C10H13ClN3O3P (space group P-1) was studied in r2SCAN+rVV10, where its m_e* at 4° from [1−10] equals 3.5 m₀ and its m_e* at 10° from [110] equals 28 m₀.
Within r2SCAN+rVV10, C13H12Cl2N4OPb (space group P-1) is found to have a m_e* at 6° from [1−11] of 1.5 m₀, a m_e* at 20° from [1−1−1] of 4.6 m₀ and a m_e* at 26° from [110] of 12 m₀.